DFT results

Within LAK on r2SCAN+rVV10 geometries, 2H-WSe$_{2}$ (P63/mmc) with a substitutional Sb_Se density of 6.7×10²⁰ cm⁻³ (2.08% of the Se sublattice) (neutral dopants periodically arranged in the layered bulk, cell fixed to the undoped r2SCAN+rVV10 one, spin-orbit interaction omitted) (remark: not checked against measurements; the sampled k-points may miss some valleys) is found to have a Fermi level position below the valence band maximum of the undoped host at the same hole concentration with a jellium background of 0.302 eV.
The V$_{\mathrm{N}}$–H$_{\mathrm{i}}$ pair in beta-trisilicon tetranitride (on N bonded to 3 Si at 1.73 Å on average, magnetization 1 μB per cell at charge +1 and 0 μB per cell at charge 0, not the lowest-energy form at charge +1) was studied in HISS (remark: one charge is never the lowest (negative U); from an extrapolated curve; such barriers missed their lab check, and real ones can be far lower), where its ΔE$_{b}$ for electron capture, q = +1 (classical, from potential energy curves along the configuration coordinate) equals 2.04 eV.
Sc on Hf's site in monoclinic HfO2 (P21/c) (charge +1, spin 1, about C1 symmetry, nucleus: Sc with 7 O at 2.11 to 2.21 Å, part of the defect, 2.16 Å from the atom with the most spin) was studied in PBEsol on HSE06 geometries (remark: a lower, rearranged state exists), where its spin density integrated over the atom's Voronoi cell equals -0.015 electrons.
Within PBEsol ΔSCF on r2SCAN+rVV10 geometries, a C atom (in C2H6Ga; bonded to 2 H, C and Ga) of the adsorbed product of the step O-GaEt2* → O-GaHEt* + CH2=CH2 (earlier: GaEt3 binds at O-H and loses Et as C2H6) on low-cristobalite SiO$_{2}$ (101) facet terminated by single silanols at 4.9/nm² (surface coverage 0.61 nm⁻²) (remark: not checked against measurements; the product may have lower forms) is found to have a core-level binding-energy shift of C 1s with respect to C bonded to 2 H, C and Ga in GaEt3 vapor of 0.03 eV.
atomic Si adsorbed on Si-terminated TaSi2(10-12) precovered with 11.8 Si per nm² (1.53 nm² cell) was studied in r2SCAN+rVV10//rev-vdW-DF2 (remark: the same calculation in rev-vdW-DF2 missed its lab check on clean surfaces; the surface itself rearranges), where its formation energy with SiH$_{4}$(g) and H$_{2}$(g) as reference states equals -0.15 eV and its adsorption energy difference from the bare surface (positive if weaker) equals 0.11 eV.
The band of the O-H stretch of hydrogen-bonded OH bonded to two Al (the higher in wavenumber of 2 such; one mode per cell) at the reacting site after the step O-H* + (O)2MoF4* → (O)3MoF3* + HF (earlier: MoF6 binds at O-H and loses F as HF, then the grafted group loses F as HF to another O-H) on hydroxylated (0001) surface of α-Al$_{2}$O$_{3}$ at a bridging OH coverage of 15.3 nm⁻² (supercell cross-section 1.4 nm²) was studied in rev-vdW-DF2 (remark: such values missed their lab check in r2SCAN+rVV10; the product may have lower forms), where its ω$_{harm}$ equals 3453 cm^-1.
H interstitial in amorphous In-Sn-Zn-O (In:Sn:Zn = 4:1:1) (sample-averaged) was studied in HISS + transition-state theory with r2SCAN prefactors (remark: a learned potential made the glass; the activation energy is too high, to judge by measurements on In-Ga-Zn oxides), where its log10 of the defect diffusion coefficient in cm²/s at 100 °C, with the Fermi level at the CBM and trapping at charge -1 equals -19.3, its log10 of the defect diffusion coefficient in cm²/s at 200 °C, with the Fermi level at the CBM and trapping at charge -1 equals -15.4, its log10 of the defect diffusion coefficient in cm²/s at 300 °C, with the Fermi level at the CBM and trapping at charge -1 equals -12.9 and its log10 of the defect diffusion coefficient in cm²/s at 400 °C, with the Fermi level at the CBM and trapping at charge -1 equals -11.1.
The etch step CF3I(g) → CF2 (near the surface, with no covalent bond to it) + F (on 1 Si) + I (on 1 C and 1 Si) (CF3I breaking its C-I bond) on bare 4H polytype SiC(11$\bar{2}$0) (1.07 nm^2 surface supercell) was studied in transition-state theory on HSE06-D3(BJ)//r2SCAN+rVV10 (remark: not checked against measurements), where its log10 of the first-order rate constant in s⁻¹ for reaction of the adsorbed reactant at 25 °C equals 4.8, its log10 of the first-order rate constant in s⁻¹ for reaction of the adsorbed reactant at 250 °C equals 8.0 and its log10 of the first-order rate constant in s⁻¹ for reaction of the adsorbed reactant at 600 °C equals 9.7.
a single GaSe-type AlSe layer on a single SnS$_{2}$ layer in antiparallel orientation and AbC AccA registry (atomic planes listed from the bottom, A/B/C for anions, layers strained to share one in-plane unit cell) was studied in rev-vdW-DF2 (remark: not checked against measurements; sensitive to the choice of valence shells), where its interlayer distance between facing atomic planes equals 3.087 Å.
The N$_{\mathrm{P}}$–O$_{\mathrm{P}}$ pair in GaP (gallium monophosphide) (charge -1, C1 symmetry, local vibrational mode: the 3rd highest of 5) was studied in DFT-r2SCAN (remark: the cell may be too small), where its harmonic vibrational wavenumber equals 486 cm^-1, its vibrational wavenumber in the harmonic approximation using a cell with 64 sites and a single k point equals 483 cm^-1 and its harmonic LVM frequency (defect nitrogen as ¹⁵N instead of ¹⁴N) equals 471 cm^-1.
The V$_{\mathrm{O}}$–H$_{\mathrm{i}}$ pair in tetragonal strontium titanium oxide (charge +1, on the O site with 2 Ti at 1.96 Å and 4 Sr at 2.67 to 2.85 Å, atom: Ti with 5 O at 1.85 to 1.97 Å and 1 H at 2.04 Å, 2.0 Å from the defect) was studied in DFT-r2SCAN (remark: the H fills the vacancy), where its ground-state partial charge on titanium from Bader analysis equals 2.23 e and its Δq$_{Bader}$(Ti) relative to the pristine bulk equals -0.06 e.
SiH2Cl adsorbed on Si-terminated tetragonal MoSi2(112) precovered with 8.1 Cl per nm² (1.24 nm² cell) was studied in rev-vdW-DF2 (remark: the surface itself rearranges; the layer rearranges into a higher form than its reference, and a lower one may exist; the layer has a lower arrangement that the search missed; may include a further rebuilding of the surface), where its shortest bond from adsorbate Si to surface Si equals 2.39 Å, its intra-adsorbate Si–H bond length equals 1.49 Å and its intra-adsorbate Si–Cl bond length equals 2.08 Å.